Within r2SCAN with spin-orbit coupling, AuMgAs [P4/nmm] is found to have an inversion energy by r2SCAN (negative if inverted) of -1.59 eV.

Within r2SCAN+rVV10, YRhGa2 [Cmcm] is found to have a net moment of 0.00 μB per atom.

SnZn<sub>4</sub>NaAs<sub>2</sub> [P-6m2] was studied in r2SCAN meta-GGA, where its density equals 5.40 g/cm³, its energy above competing phases equals 44 meV/atom, its cohesive energy equals 2.23 eV/atom and its states at Fermi level equals 0.23 per eV per atom.

InOsSc<sub>2</sub> [P4/mmm] was studied in r2SCAN meta-GGA, where its energy of formation equals -0.59 eV per atom.

NbTa<sub>6</sub>Ge [Pmm2] was studied in r2SCAN meta-GGA, where its volume equals 17.8 Å³ per atom.

Within DFT (PBEsol), ThPaPt2 [P21/c] is found to have a spin polarisation of the current, negative for the minority spin of 0.0 %.

BeGeO3 [Cc] was studied in r2SCAN, of the electrons alone, where its refractive index equals 1.700 and its birefringence equals 0.029.

Within r2SCAN meta-GGA, InAuLi<sub>2</sub> [F-43m] is found to have a ratio of the second-greatest to the greatest of the three principal plasma energies of 1.

tetragonal SiS<sub>2</sub> (gap: HSE06) was studied in the Bethe-Salpeter equation (on r2SCAN's bands), where its binding energy of the lowest singlet exciton by the Bethe-Salpeter equation equals 0.209 eV.

Ca4Si9O19F6 [P2] was studied in r2SCAN meta-GGA, where its volume equals 13.5 Å³ per atom.

ordered SrSn<sub>0.5</sub>Si<sub>0.5</sub>O<sub>3</sub> [Fm-3m] was studied in r2SCAN meta-GGA, where its energy of formation equals -2.74 eV per atom.

ZnCuPd<sub>2</sub> [Fm-3m] was studied in DFT (PBEsol), where its resistivity at 300 K equals 2.6 μΩ cm.

PaNdO<sub>4</sub> [P4/mmm] was studied in r2SCAN meta-GGA (remark: 4f moments left out), where its net moment equals 0.00 μB per atom.

Within r2SCAN+rVV10, Sc<sub>2</sub>PbS<sub>4</sub> [Pnma] is found to have an energy of formation of -1.79 eV per atom.

CaZn2N2 [P-3m1] was studied in a calculation of effective masses (r2SCAN on HSE06's structure, without spin-orbit coupling), where its mean hole mass in r2SCAN equals 0.73 mₑ, its density-of-states mass of the electrons equals 0.16 mₑ, its electron mass in the lightest direction equals 0.16 mₑ, its electron mass in the heaviest direction equals 0.17 mₑ, its electrons' distance to the next band at their edge equals 2.57 eV and its density-of-states mass of the holes equals 1.37 mₑ.

Within r2SCAN meta-GGA, NaAs<sub>3</sub>Te<sub>2</sub> [P-3m1] is found to have an energy of formation of -0.14 eV per atom.